optB88-vdW//rev-vdW-DF2 gives CH<sub>3</sub> on I-covered, Si-terminated TiSi<sub>2</sub>(111) (C54 phase, I coverage 5.9 nm⁻²) (in-plane cell area 1.36 nm²) (remark: the same calculation in rev-vdW-DF2 missed its lab check on clean surfaces; the layer has a lower arrangement that the search missed) an adsorption energy (negative values indicate binding) of -2.06 eV and a coverage-induced change in adsorption energy from the clean surface (positive if weaker) of 0.05 eV.
rev-vdW-DF2 predicts that MoO<sub>2</sub>Br<sub>2</sub> adsorbed on Mo-precovered (17.7 nm⁻²) Si-terminated Mo<sub>3</sub>Si(110) (in-plane cell area 1.35 nm²) (remark: it may split as it lands) has a Bader charge on the adsorbate (net) of -2.11 e, a change in work function due to adsorption of 0.60 eV and a highest unscaled harmonic adsorbate frequency ω<sub>max</sub> of 632 cm-1.
r2SCAN molecular dynamics predicts that one impact of a neutral 25 eV Ar atom on α-cristobalite SiO<sub>2</sub>(101) with 4.9 single silanols per nm² (incident along the normal, aimed at a point 0.1 Å from the highest Si atom, on a line that passes 0.87 Å from O at the top and 1.68 Å from H 0.1 Å above the top, slab at 0 K, depths below the host's highest atom, negative above it) (remark: the total energy wasn't well conserved; one trajectory, not a mean) has an E<sub>k</sub>(projectile) at t = 1.2 fs of 25.00 eV, an E<sub>k</sub>(projectile) at t = 7.1 fs of 24.83 eV, an E<sub>k</sub>(projectile) at t = 13 fs of 23.34 eV, an E<sub>k</sub>(projectile) at t = 20.4 fs of 15.46 eV, an E<sub>k</sub>(projectile) at t = 28.4 fs of 9.96 eV and an E<sub>k</sub>(projectile) at t = 39.4 fs of 4.05 eV.
optB88-vdW//rev-vdW-DF2 predicts that the surface reaction CCCC(CF)O* → CCCC(C)O* + F* over η2-CuAl(001) (Al/Cu termination, b < c < a setting) (remark: the same calculation in rev-vdW-DF2 missed its lab check; the surface itself rearranges) has an E<sub>TS</sub> − E<sub>IS</sub>, with the adsorbed reactant as initial state of 0.44 eV.
transition-state theory on r2SCAN+rVV10 predicts that the reaction AlCl3(g) → AlCl2* + Cl* (dissociative adsorption; AlCl2 goes to the N rest atom and Cl to the Al adatom) at an adatom and the nearest rest atom (bare Al and bare N) on clean AlN(000-1)-(2×2) surface with Al adatoms (in-plane supercell area of 1.00 nm²) (remark: this method missed its lab check on barriers) has a log10 k for the surface reaction of the adsorbed reactant (k in s⁻¹, 1100 °C) of 11.3, a log10 k for the surface reaction of the adsorbed reactant (k in s⁻¹, 1350 °C) of 11.6 and a log10 k for the surface reaction of the adsorbed reactant (k in s⁻¹, 1600 °C) of 11.8.
r²SCAN gives an excess Ga atom in non-crystalline HfO<sub>2</sub> (for q = +3, averaged over cells with only the lowest-energy site of each counted) (remark: this method missed its lab check; a learned potential made the glass) a separation of the gallium atom from its closest neighbor of 1.85 angstrom.
r2SCAN ΔSCF on r2SCAN+rVV10 geometries gives a surface Si atom (bonded to 2 Si and Ge, and to F of the adsorbate; 3.3 Å below the adsorbate-free surface's top heavy atom) beside reacted ClF3 (split into Cl (on Si) and 3 × F (on Si)) on Si<sub>0.5</sub>Ge<sub>0.5</sub>(100)-(2×1) with the dangling bond of every dimer atom saturated by one Cl (surface coverage 0.82 nm⁻²) (remark: one random arrangement of the alloy; other products may be lower) a Si 2p3/2 binding energy (referenced to the vacuum level of the adsorbate-free surface, calibrated to one measured line) of 106.31 eV, a Si 2p3/2 core-level shift with respect to the substrate line of 1.00 eV, an initial-state term of ΔE<sub>B</sub>(Si 2p3/2) relative to the substrate line of 0.62 eV and a final-state contribution to the Si 2p3/2 core-level shift relative to the substrate peak of 0.38 eV.
r2SCAN+rVV10//rev-vdW-DF2 gives the dissociation of adsorbed Al(CH<sub>2</sub>CHCH<sub>2</sub>)(CH<sub>3</sub>) into adsorbed Al(CH<sub>3</sub>) and CH<sub>2</sub>CHCH<sub>2</sub> on the Al-terminated NiAl(100) surface (remark: the same calculation in rev-vdW-DF2 missed its lab check; the top lies below the separated reactants or products) an E<sub>TS</sub> − E<sub>IS</sub>, with the adsorbed reactant as initial state of -0.04 eV.
r²SCAN predicts that an O atom (bonded to 3 In at 2.02 to 2.16 Å) in a-In-Zn-O (cation ratio In:Zn = 5:1) (quenched, defect-free, sample ID 7) (remark: such values missed their lab check; a learned potential made the glass) has a ¹⁷O quadrupolar coupling constant C_Q of 5.11 MHz and an electric field gradient asymmetry parameter of 0.28.
LAK on r2SCAN geometries predicts that an O atom (bonded to 2 In and 1 Zn; 3.21 Å from the defect) at an O vacancy (charge 0; the missing O was bonded to 2 In and 1 Ga; nearest metals In at 1.5 Å, In at 2.0 Å, Ga at 2.1 Å, Ga at 3.2 Å and Zn at 3.4 Å) in amorphous In-Ga-Zn oxide (In:Ga:Zn = 2:1:2) (remark: such values missed their lab check; a learned potential made the glass) has a ¹⁷O quadrupolar coupling constant C_Q of 3.64 MHz.
HSE gives O vacancy near the amorphous Y<sub>2</sub>O<sub>3</sub>/amorphous SiO<sub>2</sub> interface (4-coordinated site (all Y) in amorphous Y<sub>2</sub>O<sub>3</sub>, 1.3 Å away from interface 1) (remark: one site in one model; shallow levels aren't counted; a lower structure may be missing) a stable charge state at the a-Y<sub>2</sub>O<sub>3</sub> VBM of 2 e and a q(E<sub>F</sub> = E<sub>CBM</sub>), a-Y<sub>2</sub>O<sub>3</sub> of 0.00 e.
HSE06 on r2SCAN geometries predicts that an O atom (bonded to 3 In and 1 Zn at 2.11 to 2.37 Å) in amorphous In-Ga-Zn oxide (In:Ga:Zn = 3:2:1) (defect-free, quenched sample 4) (remark: such values missed their lab check; a learned potential made the glass) has a ¹⁷O quadrupolar coupling constant C_Q of 5.56 MHz.
ωB97M-V//r2SCAN+rVV10 gives the reaction Y* + 3 F* + 3 HI(g) → Y vacancy + YI3(g) + 3 HF(g) at a top Y atom (originally bonded to 3 O and 3 F) on fluorinated bixbyite Y<sub>2</sub>O<sub>3</sub>(111), F areal density 3.1 × 10¹⁴ cm⁻² (surface area of 1.94 nm² per cell) (remark: r2SCAN+rVV10 missed its lab check on which materials etch) an energy change of the overall reaction per etched atom of 9.31 eV.
HSE gives a Si dopant on a Hf site neighboring a Mg dopant on a Hf site in HfZrO<sub>4</sub> (space group Pc, monoclinic) (polar orthorhombic phase, Hf and Zr in alternate (001) planes, charge -1, spin 1/2, about C1 symmetry, nucleus: Zr with 7 O at 2.10 to 2.22 Å, 2.15 Å from the atom with the most spin) (remark: this charge is never the stable one; the isotropic part is numerically unsure by about 3 MHz; the isotropic part lacks core polarization) a ⁹¹Zr isotropic hyperfine coupling constant of 9.03 MHz.
r2SCAN ΔSCF on r2SCAN+rVV10 geometries predicts that a W atom (in F4W; bonded to 4 F, and to W of the surface) of the adsorbed product of the step WF5* → WF4* + F* (earlier: WF6 dissociates at its bond to F) on W(110) (clean surface) (surface coverage 0.88 nm⁻²) (remark: not checked against measurements; the product may have lower forms; less sure for a transition metal in a compound) has a XPS chemical shift of W 4f7/2 vs. W bonded to 6 F in WF<sub>6</sub>(g) (adsorbate-free surface work function added) of -8.04 eV, a tungsten 4f7/2 chemical shift (initial-state part, relative to tungsten bonded to 6 F in WF<sub>6</sub> vapour, after adding the work function of the surface without adsorbates) of -3.54 eV and a final-state (FS) term of the W 4f7/2 CLS (ref. W bound to 6 F in WF<sub>6</sub> gas, adsorbate-free surface WF added) of -4.50 eV.
RPBE-D3//r2SCAN+rVV10 gives SiH3(NMe2) adsorbed on a free monolayer of MoSe2 (coverage 0.66 per nm², intact) (remark: not checked against measurements) an E<sub>ads</sub> (negative for stable adsorption) of -0.51 eV.
r2SCAN+rVV10 predicts that an isolated slab with 6 metal-atom layers built from bulk P21/c ZrO<sub>2</sub> in the (-111) orientation (unpassivated, 44 Å² surface cell containing 1 Sr_Zr and 1 oxygen vacancy, dopants mid-slab) (remark: not checked against measurements) has a mean change on doping in the bond vectors of cation layer 1, counted from the surface, mean of both faces of 0.07 angstrom, a mean change on doping in the bond vectors of cation layer 2, counted from the surface, mean of both faces of 0.10 angstrom and a mean change on doping in the bond vectors of cation layer 3, counted from the surface, mean of both faces of 0.35 angstrom.
HSE06 on r2SCAN geometries predicts that a Ga atom (bonded to 4 O; 3.52 Å from the defect) at an O vacancy holding one H (charge +1; as H on metal; the missing O was bonded to 2 In and 2 Ga; nearest metals Ga at 1.9 Å, Ga at 2.4 Å, In at 2.4 Å, In at 2.8 Å and In at 3.4 Å) in amorphous In-Ga-Zn-O (In:Ga:Zn = 2:3:1) (remark: such values missed their lab check; a learned potential made the glass) has a NQCC C_Q for Ga-71 of -31.8 MHz.
GGA-PBEsol gives a single Co atom adsorbed at an A-type, square-microfaceted step of Pt(111) a relative energy of the lower-edge step site (terrace = 0) of -1.086 eV.
G0W0@ωB97X-D3(BJ)//ωB97X-D3(BJ) gives gaseous TaCl2(OEt) (name: dichloro(ethoxo)tantalum) (remark: not checked against measurements; spin-contaminated) a binding energy of occupied level 13, counted from the highest, with levels of like energy grouped of 21.3 eV, a binding energy of occupied level 14, counted from the highest, with levels of like energy grouped of 24.8 eV, a binding energy of occupied level 15, counted from the highest, with levels of like energy grouped of 24.8 eV and a binding energy of occupied level 16, counted from the highest, with levels of like energy grouped of 31.4 eV.
harmonic transition-state theory on r2SCAN+rVV10//rev-vdW-DF2 gives adsorbed Si<sub>3</sub>H<sub>8</sub> reacting with adsorbed F to give adsorbed SiH<sub>3</sub>SiH<sub>2</sub>SiH<sub>2</sub> plus adsorbed HF on the Si-terminated (10-12) surface of TaSi<sub>2</sub> precovered with 15.7 F per nm² (in-plane cell area 1.53 nm²) (remark: the same calculation in rev-vdW-DF2 missed its lab check on clean surfaces' barriers; the surface itself rearranges; the layer rearranges into a lower form than its reference; the layer has a lower arrangement that the search missed; the barrier may be far too high, as the path may not begin at the reactant's lowest pose; the layer rearranges into a higher form than its reference, and a lower one may exist; the search may have missed a lower arrangement of the layer; may include a further rebuilding of the surface) a log10 of the reverse rate coefficient in s⁻¹ per surface site at 300 °C, for unit coverages of the reacting species of -3.5.
r2SCAN-D4/SMD//B3LYP-D4 with no outer waters and a literature proton hydration energy predicts that aqueous-phase dissociation according to [Bi(C<sub>2</sub>O<sub>4</sub>)(H<sub>2</sub>O)<sub>6</sub>]⁺ ⇄ H⁺ + [Bi(C<sub>2</sub>O<sub>4</sub>)(OH)(H<sub>2</sub>O)<sub>3</sub>] + 2 H<sub>2</sub>O (ligand, in any protonation state: oxalate) (remark: the same calculation in ωB97M-V/SMD missed its lab check; the method's mean absolute error on like measurements is 4.0 log units) has a dissociation constant (pKa, 25 °C) of 0.0.
rev-vdW-DF2 gives the transfer of one hydrogen atom from Rh(CH<sub>2</sub>CHCH<sub>2</sub>)(CO)<sub>2</sub>* to the surface, leaving Rh(CH<sub>2</sub>CHCH)(CO)<sub>2</sub>*, on RhAl(110) (Al/Rh-terminated, 4.0 preadsorbed C<sub>2</sub>H<sub>5</sub>/nm²) (in-plane cell area 1.01 nm²) (remark: this method missed its lab check on clean surfaces' barriers; the layer rearranges into a higher form than its reference, and a lower one may exist; the barrier may be too high, as the path starts above the reactants' lowest state) an E<sub>TS</sub> − E<sub>IS</sub>, with the adsorbed reactant as initial state of 1.42 eV.
HSE gives an O vacancy with added N near the interface of amorphous HfO2 on amorphous SiO2 (5.5 Å into the amorphous HfO2 from interface 1) (remark: one site in one model) an integrated spin density in charge state +1 of 0.00 Bohr magnetons, a nearest-neighbour distance of the N atom (N–O), q = +1 of 1.521 angstrom and an intrinsic atomic orbital (IAO) partial charge of N in charge state +1 of -0.55 e.